DFT results

Task: estimate the PBEsol ΔSCF on r²SCAN geometries result for a substitutional Y impurity in Ge (at the measured lattice, charge -1, atom: Ge with 3 Ge at 2.44 to 2.46 Å and 1 Y at 2.81 Å, 2.8 Å from the defect) (remark: such values missed their lab check; one k-point can split like atoms by about 0.3 eV).
Answer: core-level Ge 2p binding-energy shift (relative to the perfect crystal) -0.70 eV